Relaxed structures from a DFT study of Al on Zn's site next to interstitial H in ZnS (F-43m)

They can include metastable forms, forms that only their symmetry keeps from distorting, and reference structures, such as a clean host or a free molecule. Many lattices were held, and may come from another functional. Learned potentials proposed many of the starting structures, and made any amorphous part.

A supercell with the defect (1 Al, 1 H, 108 S and 107 Zn atoms), relaxed in r2SCAN:
217
Lattice="0 16.1704 0 -16.1704 0 0 0 0 16.1704" pbc="T T T"
Zn -2.671 2.685 0.01
Zn -10.846 5.423 0.04
Zn -0.004 5.392 0.002
Zn -13.489 8.097 0.004
Zn -8.094 8.108 0.009
Zn -2.71 8.07 0.011
Zn -16.164 10.787 0.007
Zn -10.786 10.781 0.002
Zn -5.388 10.775 0.002
Zn -13.448 13.503 0.005
Zn -2.683 13.46 0.004
Zn -5.356 16.103 0.04
Zn 0.002 16.164 0.002
S -9.272 1.507 1.187
S -14.826 1.346 1.349
S -4.066 6.714 1.33
S -1.348 9.432 1.345
S -14.807 12.144 1.344
S -9.434 12.124 1.349
S -1.345 14.818 1.35
S -12.081 14.869 1.327
S -4.039 1.34 1.355
S -12.15 4.039 1.363
S -1.342 4.043 1.357
S -14.825 6.739 1.351
S -9.439 6.741 1.355
S -12.132 9.435 1.35
S -6.737 9.438 1.357
S -4.041 12.125 1.351
S -6.741 14.799 1.363
S -6.737 4.043 1.478
Zn -8.08 0.07 2.624
Zn -10.709 2.699 2.623
Zn -13.451 0.012 2.682
Zn 0.002 2.693 2.701
Zn -13.491 5.394 2.714
Zn -2.705 5.401 2.682
Zn -10.79 8.094 2.705
Zn -5.379 8.075 2.682
Zn -0.003 8.089 2.697
Zn -13.471 10.792 2.697
Zn -8.087 10.781 2.701
Zn -2.69 10.777 2.697
Zn -16.158 13.479 2.697
Zn -10.768 13.499 2.683
Zn -5.386 13.458 2.714
Zn -2.686 16.16 2.705
Zn -5.357 2.655 2.762
Zn -8.125 5.423 2.762
S -1.345 1.345 4.047
S -12.082 1.368 3.996
S -12.133 6.741 4.048
S -1.349 6.738 4.04
S -14.82 9.439 4.04
S -9.435 9.435 4.047
S -4.043 9.431 4.04
S -12.117 12.145 4.031
S -1.341 12.13 4.04
S -14.806 14.834 4.031
S -4.039 14.817 4.048
S -9.412 14.869 3.997
S -6.741 1.332 4.066
S -14.826 4.039 4.051
S -9.448 4.039 4.065
S -4.027 4.047 4.059
S -6.733 6.753 4.058
S -6.741 12.124 4.051
Zn -10.768 0.013 5.366
Zn -13.448 2.69 5.363
Zn -8.084 2.697 5.406
Zn -2.683 2.691 5.404
Zn -10.799 5.393 5.407
Zn -5.388 5.392 5.4
Zn -0.003 5.393 5.393
Zn -13.479 8.094 5.393
Zn -8.089 8.097 5.404
Zn -2.694 8.086 5.389
Zn -16.168 10.783 5.39
Zn -10.782 10.793 5.386
Zn -5.387 10.777 5.393
Zn -13.468 13.483 5.383
Zn -8.09 13.503 5.363
Zn -2.686 13.472 5.394
Zn -16.158 16.169 5.386
Zn -5.387 16.152 5.407
S -9.435 1.345 6.742
S -4.041 1.344 6.74
S -14.807 1.351 6.722
S -12.136 4.039 6.741
S -6.736 4.044 6.744
S -1.342 4.043 6.743
S -14.824 6.741 6.738
S -9.436 6.739 6.74
S -4.039 6.74 6.742
S -12.126 9.44 6.735
S -6.737 9.438 6.743
S -1.345 9.435 6.736
S -14.817 12.134 6.732
S -9.429 12.144 6.721
S -4.039 12.127 6.738
S -12.117 14.834 6.72
S -6.741 14.814 6.742
S -1.341 14.826 6.735
Zn -13.471 -0.002 8.073
Zn -16.164 2.687 8.078
Zn -10.786 2.693 8.084
Zn -5.388 2.692 8.09
Zn -13.479 5.393 8.088
Zn -8.088 5.392 8.09
Zn -2.693 5.389 8.089
Zn -10.783 8.09 8.087
Zn -5.391 8.087 8.088
Zn -0.002 8.087 8.087
Zn -13.476 10.783 8.082
Zn -8.093 10.788 8.077
Zn -2.693 10.779 8.087
Zn -16.168 13.475 8.082
Zn -10.782 13.48 8.073
Zn -5.387 13.473 8.089
Zn -8.087 16.164 8.085
Zn -2.691 16.168 8.088
S -12.132 1.345 9.43
S -6.737 1.338 9.428
S -1.349 1.35 9.434
S -14.828 4.043 9.428
S -9.442 4.043 9.427
S -4.038 4.039 9.432
S -12.126 6.738 9.434
S -6.74 6.742 9.432
S -1.348 6.74 9.434
S -14.822 9.435 9.43
S -9.431 9.433 9.432
S -4.04 9.432 9.434
S -12.126 12.131 9.426
S -6.737 12.122 9.427
S -1.346 12.129 9.431
S -14.82 14.826 9.426
S -9.435 14.818 9.43
S -4.043 14.825 9.435
Zn -5.378 0.014 10.792
Zn -13.489 2.691 10.769
Zn -8.094 2.686 10.757
Zn -2.71 2.684 10.796
Zn -10.769 5.401 10.789
Zn -5.392 5.388 10.77
Zn -0.003 5.389 10.778
Zn -13.475 8.086 10.779
Zn -8.096 8.072 10.792
Zn -2.701 8.079 10.787
Zn -10.783 10.778 10.775
Zn -5.391 10.777 10.779
Zn -0.002 10.779 10.778
Zn -13.479 13.472 10.772
Zn -8.089 13.461 10.768
Zn -2.694 13.476 10.779
Zn -10.79 16.161 10.772
Zn -0.003 16.168 10.776
S -14.825 1.344 12.126
S -9.439 1.34 12.125
S -12.143 4.047 12.113
S -6.748 4.033 12.088
S -1.346 4.039 12.124
S -14.827 6.74 12.125
S -9.417 6.718 12.148
S -4.047 6.732 12.133
S -12.127 9.432 12.127
S -6.74 9.434 12.123
S -1.348 9.432 12.126
S -14.824 12.128 12.124
S -9.436 12.125 12.126
S -4.039 12.123 12.125
S -12.133 14.817 12.125
S -6.733 14.807 12.112
S -1.35 14.825 12.128
S -4.066 1.367 12.152
Zn -10.845 2.656 13.443
Zn -8.125 16.102 13.442
Zn -2.706 0.014 13.464
Zn -5.447 2.733 13.535
Zn -0.004 2.692 13.473
Zn -8.05 5.338 13.526
Zn -13.484 5.392 13.474
Zn -2.684 5.389 13.476
Zn -10.769 8.077 13.464
Zn -5.392 8.094 13.476
Zn -0.003 8.087 13.476
Zn -13.479 10.778 13.473
Zn -8.088 10.776 13.473
Zn -2.694 10.776 13.476
Zn -10.799 13.458 13.472
Zn -5.388 13.466 13.474
Zn -0.003 13.473 13.473
Zn -13.491 16.153 13.472
S -6.737 1.216 14.823
S -12.149 1.333 14.826
S -1.342 1.337 14.822
S -14.829 4.044 14.821
S -9.558 4.045 14.821
S -4.001 4.033 14.834
S -1.346 6.742 14.826
S -12.143 6.753 14.818
S -6.748 6.777 14.832
S -14.828 9.438 14.822
S -9.442 9.438 14.822
S -4.039 9.433 14.826
S -12.136 12.124 14.826
S -6.736 12.121 14.821
S -1.342 12.122 14.822
S -14.826 14.815 14.826
S -9.448 14.799 14.827
S -4.026 14.807 14.818
H -6.839 3.934 14.931
Al -7.79 2.988 15.877
Zn -5.447 5.333 16.133
Zn -10.709 0.071 16.165
Zn -13.489 2.697 16.168
Zn -8.083 13.459 16.168
